Calculated properties

cubic Mg4SeO3 (Pm-3m) / LAK / strong-absorption onset (α = 10 μm⁻¹) 5.340 eV / optical reflectivity at a wavelength of 589 nm 10.44 % / refractive index at 589 nm 1.955 / extinction coefficient at 589 nm 0.000 / refractive index at 193 nm 2.752 / extinction coefficient at 193 nm 0.492
monoclinic ZrW2O8 (C2/c) / B3PW91 / strong-absorption onset (α = 10 μm⁻¹) 5.290 eV / optical reflectivity at a wavelength of 589 nm 13.56 % / refractive index at 589 nm 2.166 / extinction coefficient at 589 nm 0.000 / refractive index at 193 nm 2.913 / extinction coefficient at 193 nm 1.212
monoclinic Cd2Nb2O7 (C2/m) / SOGGA11-X / strong-absorption onset (α = 10 μm⁻¹) 7.133 eV / optical reflectivity at a wavelength of 589 nm 8.309 % / refractive index at 589 nm 1.810 / extinction coefficient at 589 nm 0.000 / refractive index at 193 nm 2.153 / extinction coefficient at 193 nm 0.000
GaAl3P4 (Pmm2), neutral Al-on-Ga antisite, under -0.75% of biaxial strain in the (100) plane ({110} on the underlying cubic axes), 32-atom cell / PBEsol / strong-absorption onset (α = 10 μm⁻¹) 3.143 eV / optical reflectivity at a wavelength of 589 nm 30.09 % / refractive index at 589 nm 3.430 / extinction coefficient at 589 nm 0.007 / refractive index at 193 nm 1.003 / extinction coefficient at 193 nm 2.618
orthorhombic CaAg2GeS4 (I222) / PBEsol / strong-absorption onset (α = 10 μm⁻¹) 2.164 eV / optical reflectivity at a wavelength of 589 nm 31.58 % / refractive index at 589 nm 3.527 / extinction coefficient at 589 nm 0.355 / refractive index at 193 nm 1.956 / extinction coefficient at 193 nm 1.908
rhombohedral Sr4SnO6 (R-3c) / MN15 / strong-absorption onset (α = 10 μm⁻¹) 6.895 eV / optical reflectivity at a wavelength of 589 nm 7.978 % / refractive index at 589 nm 1.787 / extinction coefficient at 589 nm 0.000 / refractive index at 193 nm 2.133 / extinction coefficient at 193 nm 0.099
orthorhombic CuAg3TiTe4 (I222) / PBEsol / strong-absorption onset (α = 10 μm⁻¹) 1.437 eV / optical reflectivity at a wavelength of 589 nm 43.23 % / refractive index at 589 nm 3.330 / extinction coefficient at 589 nm 2.171 / refractive index at 193 nm 1.746 / extinction coefficient at 193 nm 2.055
tetragonal Sc2CrO6 (I-42m) / GW (G₀W₀@r2SCAN) / strong-absorption onset (α = 10 μm⁻¹) 4.300 eV / optical reflectivity at a wavelength of 589 nm 15.26 % / refractive index at 589 nm 2.282 / extinction coefficient at 589 nm 0.000 / refractive index at 193 nm 1.817 / extinction coefficient at 193 nm 1.163
orthorhombic SrCaAg4Ge2S8 (P222) / HSE06 / strong-absorption onset (α = 10 μm⁻¹) 3.570 eV / optical reflectivity at a wavelength of 589 nm 18.17 % / refractive index at 589 nm 2.486 / extinction coefficient at 589 nm 0.005 / refractive index at 193 nm 2.566 / extinction coefficient at 193 nm 1.429
orthorhombic Bi2OS2 (Cmc2_1) / PBEsol / strong-absorption onset (α = 10 μm⁻¹) 1.991 eV / optical reflectivity at a wavelength of 589 nm 46.30 % / refractive index at 589 nm 5.085 / refractive index at 193 nm 1.126 / extinction coefficient at 193 nm 1.994
orthorhombic TeSO4 (Ima2) / DSH / strong-absorption onset (α = 10 μm⁻¹) 5.537 eV / optical reflectivity at a wavelength of 589 nm 10.32 % / refractive index at 589 nm 1.946 / extinction coefficient at 589 nm 0.000 / refractive index at 193 nm 2.424 / extinction coefficient at 193 nm 1.059
tetragonal Cd2ZrO4 (P4_322) / r2SCAN / strong-absorption onset (α = 10 μm⁻¹) 3.749 eV / optical reflectivity at a wavelength of 589 nm 13.53 % / refractive index at 589 nm 2.164 / extinction coefficient at 589 nm 0.000 / refractive index at 193 nm 1.946 / extinction coefficient at 193 nm 1.104